Calculated properties

The point defect Ruᵢ in baddeleyite-type HfO₂ (total spin moment of 0 μB in the 0 charge state and 1 μB in the -1 charge state, with a metastable structure in the -1 charge state) was studied in r2SCAN meta-GGA (remark: one charge is never the lowest (negative U); such values missed their lab check), where its E(q = 0, Req of q = -1) − E(q = 0, Req of q = 0) equals 0.50 eV, its Huang–Rhys factor on the q = 0 potential energy surface, starting from the q = -1 structure equals 21, its ħΩ (charge 0, 0/-1 configuration coordinate) equals 12 meV and its ħΩ (charge -1, 0/-1 configuration coordinate) equals 12 meV.

Within DD-r2SCAN, the point defect N_Ge in α-Ge (total spin moment of 0 μB in the +1 charge state and 1 μB in the 0 charge state) (remark: such values missed their lab check) is found to have an E(q = +1, Req of q = 0) − E(q = +1, Req of q = +1) of 0.03 eV, a Huang–Rhys factor on the q = +1 potential energy surface, starting from the q = 0 structure of 1.5, a ħΩ (charge +1, +1/0 configuration coordinate) of 19 meV, an E(q = 0, Req of q = +1) − E(q = 0, Req of q = 0) of 0.03 eV, a Huang–Rhys factor on the q = 0 potential energy surface, starting from the q = +1 structure of 1.5 and a ħΩ (charge 0, +1/0 configuration coordinate) of 19 meV.

The point defect Wᵢ in 4H-SiC in P6₃mc, no. 186 (total spin moment of 0 μB in the +2 charge state and 1 μB in the +1 charge state) was studied in HISS (remark: such values missed their lab check), where its E(q = +2, Req of q = +1) − E(q = +2, Req of q = +2) equals 0.42 eV, its Huang–Rhys factor on the q = +2 potential energy surface, starting from the q = +1 structure equals 15, its ħΩ (charge +2, +2/+1 configuration coordinate) equals 24 meV, its E(q = +1, Req of q = +2) − E(q = +1, Req of q = +1) equals 0.50 eV, its Huang–Rhys factor on the q = +1 potential energy surface, starting from the q = +2 structure equals 14 and its ħΩ (charge +1, +2/+1 configuration coordinate) equals 31 meV.

Within HSE06 hybrid DFT, the point defect Ga_N in hexagonal GaN (total spin moment of 0 μB in the +4 charge state and 1 μB in the +3 charge state) (remark: one charge is never the lowest (negative U); such values missed their lab check) is found to have an E(q = +4, Req of q = +3) − E(q = +4, Req of q = +4) of 0.68 eV, a Huang–Rhys factor on the q = +4 potential energy surface, starting from the q = +3 structure of 26, a ħΩ (charge +4, +4/+3 configuration coordinate) of 22 meV, an E(q = +3, Req of q = +4) − E(q = +3, Req of q = +3) of 0.76 eV, a Huang–Rhys factor on the q = +3 potential energy surface, starting from the q = +4 structure of 25 and a ħΩ (charge +3, +4/+3 configuration coordinate) of 26 meV.

The point defect Al_Si in hafnon (HfSiO₄) (total spin moment of 1 μB in the 0 charge state and 0 μB in the -1 charge state) was studied in HSE06 hybrid DFT (remark: the same atoms are lower as another defect; from an extrapolated curve; such values missed their lab check), where its E(q = 0, Req of q = -1) − E(q = 0, Req of q = 0) equals 1.05 eV and its Huang–Rhys factor on the q = 0 potential energy surface, starting from the q = -1 structure equals 30.

The (Be_Al–V_Al) defect complex in wurtzite AlN in P6₃mc, no. 186 (total spin moment of 0 μB in the 0 charge state and 1 μB in the -1 charge state) was studied in HISS (remark: the spin is unsure; may be a broken-symmetry spin state; such values missed their lab check), where its E(q = 0, Req of q = -1) − E(q = 0, Req of q = 0) equals 0.89 eV, its Huang–Rhys factor on the q = 0 potential energy surface, starting from the q = -1 structure equals 14, its ħΩ (charge 0, 0/-1 configuration coordinate) equals 58 meV, its E(q = -1, Req of q = 0) − E(q = -1, Req of q = -1) equals 0.76 eV, its Huang–Rhys factor on the q = -1 potential energy surface, starting from the q = 0 structure equals 11 and its ħΩ (charge -1, 0/-1 configuration coordinate) equals 58 meV.

Co on Hf's site in HfZrO4 in Pc (net spin 4 μB at charge -1 and 3 μB at charge -2) was studied in r2SCAN meta-GGA (remark: such values missed their lab check), where its E(q = -1, Req of q = -2) − E(q = -1, Req of q = -1) equals 0.84 eV, its Huang–Rhys factor on the q = -1 potential energy surface, starting from the q = -2 structure equals 19, its ħΩ (charge -1, -1/-2 configuration coordinate) equals 35 meV, its E(q = -2, Req of q = -1) − E(q = -2, Req of q = -2) equals 1.03 eV, its Huang–Rhys factor on the q = -2 potential energy surface, starting from the q = -1 structure equals 24 and its ħΩ (charge -2, -1/-2 configuration coordinate) equals 36 meV.

The point defect Auᵢ in sapphire (Al₂O₃) (total spin moment of 0 μB in the +3 charge state and 1 μB in the +2 charge state, with a metastable structure in the +2 charge state) was studied in r2SCAN meta-GGA (remark: the same atoms are lower as another defect; such values missed their lab check), where its E(q = +3, Req of q = +2) − E(q = +3, Req of q = +3) equals 1.01 eV, its Huang–Rhys factor on the q = +3 potential energy surface, starting from the q = +2 structure equals 19, its ħΩ (charge +3, +3/+2 configuration coordinate) equals 40 meV, its E(q = +2, Req of q = +3) − E(q = +2, Req of q = +2) equals 1.14 eV, its Huang–Rhys factor on the q = +2 potential energy surface, starting from the q = +3 structure equals 21 and its ħΩ (charge +2, +3/+2 configuration coordinate) equals 43 meV.

The point defect W_Si in zinc-blende SiGe (ordered alloy, total magnetic moment 2 μB for q = 0 and 1 μB for q = -1) was studied in r2SCAN meta-GGA (remark: the same atoms are lower as another defect; the spin is unsure; one charge would lose its carrier to a band; such values missed their lab check), where its E(q = 0, Req of q = -1) − E(q = 0, Req of q = 0) equals 0.04 eV, its Huang–Rhys factor on the q = 0 potential energy surface, starting from the q = -1 structure equals 1.8, its ħΩ (charge 0, 0/-1 configuration coordinate) equals 24 meV, its E(q = -1, Req of q = 0) − E(q = -1, Req of q = -1) equals 0.04 eV, its Huang–Rhys factor on the q = -1 potential energy surface, starting from the q = 0 structure equals 1.7 and its ħΩ (charge -1, 0/-1 configuration coordinate) equals 24 meV.

Within DD-r2SCAN, the point defect Mg_Ga in beta-Ga₂O₃ in C2/m, no. 12 (on Ga bonded to 6 O at 2.00 Å on average, magnetization 2 μB per cell at charge +1 and 1 μB per cell at charge 0, not the lowest-energy form at charge 0) (remark: from an extrapolated curve; such values missed their lab check) is found to have an E(q = +1, Req of q = 0) − E(q = +1, Req of q = +1) of 1.28 eV and a Huang–Rhys factor on the q = +1 potential energy surface, starting from the q = 0 structure of 34.

Within DD-r2SCAN, the point defect Cu_Si in quartz (SiO₂) in P3₂21, no. 154 (total spin moment of 3 μB in the 0 charge state and 2 μB in the -1 charge state) (remark: such values missed their lab check) is found to have an E(q = 0, Req of q = -1) − E(q = 0, Req of q = 0) of 1.43 eV, a Huang–Rhys factor on the q = 0 potential energy surface, starting from the q = -1 structure of 37, a ħΩ (charge 0, 0/-1 configuration coordinate) of 32 meV, an E(q = -1, Req of q = 0) − E(q = -1, Req of q = -1) of 1.78 eV, a Huang–Rhys factor on the q = -1 potential energy surface, starting from the q = 0 structure of 38 and a ħΩ (charge -1, 0/-1 configuration coordinate) of 41 meV.

Within HSE06 hybrid DFT, the point defect P_Si in β-Si₃N₄ in P6₃/m, no. 176 (total spin moment of 0 μB in the +1 charge state and 1 μB in the 0 charge state) (remark: one charge is never the lowest (negative U); from an extrapolated curve; such values missed their lab check) is found to have an E(q = 0, Req of q = +1) − E(q = 0, Req of q = 0) of 1.18 eV and a Huang–Rhys factor on the q = 0 potential energy surface, starting from the q = +1 structure of 19.